Simulation summary

Bi4Al2S9 (P-3c1) by perturbation theory (r2SCAN) -> optical dielectric constant (AMSET input) 10.3
tetragonal Sc3TaRu4(116) surface (I4/mmm, #139) by DFT-r2SCAN -> work function Φ 3.87 eV
monoclinic strontium cyanate (Cc, #9) by DFT-r2SCAN -> formation enthalpy -1.37 eV atom⁻¹
Mg3ZnTe4 (P-43m) by r2SCAN+rVV10 -> magnetic moment 0.00 Bohr magnetons per atom
rhombohedral Y8CN3 (R-3m, #166) by rev-vdW-DF2 -> ρ_calc 5.04 g cm⁻³, formation energy with respect to competing phases 36 meV per atom, DOS at EF 0.77 per eV per atom
tetragonal Ca3Fe2Zr2SiO12 (I4_1/acd, #142) by r2SCAN+U, with HSE06's ε∞ -> top of the phonon spectrum at Γ with the LO–TO correction applied 950 1/cm
orthorhombic Tm5Zn2Te2 (Cmce, #64) by r2SCAN+rVV10 (remark: 4f moments left out; the magnetic order is undecided) -> magnetic moment 0.09 Bohr magnetons per atom
orthorhombic Ca3Ga11 (Immm, #71) by r2SCAN+rVV10, for the best-conducting or the mean polarisation -> lowest plasmon resonance energy (max-conductivity or avg. polarization) 13.49 eV
rhombohedral CsHoTe2 (R-3m, #166), temperature: 300, mass of: Cs, mass: 23.0 by Boltzmann equation in r2SCAN+rVV10, with Cs's mass set to 23 -> wave-like tunneling fraction of the lattice thermal conductivity at 300 K from the Boltzmann transport equation in r2SCAN with the mass of one element altered 3.00 %, four-phonon contribution to the total scattering rate of heat-carrying phonons at 300 K with one element's mass modified (BTE, r2SCAN) 10.0 %, κ-weighted median phonon MFP at 300 K with mass substitution on one element (Boltzmann transport, r2SCAN meta-GGA) 19.1 nm, κL along a at 300 K (BTE, r2SCAN, one element's mass modified) 3.12 W/m-K, κL along b at 300 K (r2SCAN, phonon BTE, modified mass for one element) 3.12 W/m-K, κL along c at 300 K (r2SCAN BTE, mass of one atomic species changed) 2.18 W/m-K
Ti11O14 (C2/m) by r2SCAN+DMFT at 600 K with no U on the anions -> optical spectral weight ratio SW_DMFT/SW_band (0.5 eV cutoff) 90 %, DMFT-calculated visible light transmission (VLT) through a 10 nm metal layer 62 %, DMFT solar absorptance of a flat surface 29.1 %, α_DMFT(λ = 5000 nm) 38.7 per μm, 5000 nm optical reflectivity within DMFT 91 %, Eg from paramagnetic DMFT optics 0.0 eV
tetragonal Mg2SnSiP4 (I-4, #82) by AMSET without the carriers' screening of phonons (r2SCAN's bands fitted to HSE06's, with spin-orbit coupling) -> μe (n = 10¹⁹ cm⁻³, 900 K, AMSET) 24 cm²/Vs
orthorhombic silica (P2_12_12_1, #19) by HSE06, on the structure from r2SCAN -> ion-clamped dielectric constant from the HSE06 hybrid functional 2.11 [observed: SiO2 (amorphous): electronic permittivity 2.13]
MgCd2Se3 (Cmc21) by r2SCAN+rVV10 -> formation enthalpy -0.97 eV atom⁻¹
Sc3Zn2Al (Cmmm), (110) surface by r2SCAN+rVV10 -> surface energy σ 1.74 J m⁻²
NaIn2Ga (P4/mmm), (110) surface by r2SCAN+rVV10 -> work function Φ 3.54 eV
orthorhombic CoOs3(001) surface (Pmmm, #47) by DFT-r2SCAN -> surface energy σ 1.27 J m⁻²